DFT results

Crystal  Symmetry  Functional  ρ [g cm⁻³]  Decomposition energy (negative if stable) [meV/atom]  Energy of cohesion [eV atom⁻¹]  Density of states at the Fermi level [per eV per atom]
Co3Fe4Ir  Im-3m  DFT-r2SCAN  10.12  19  5.19  0.50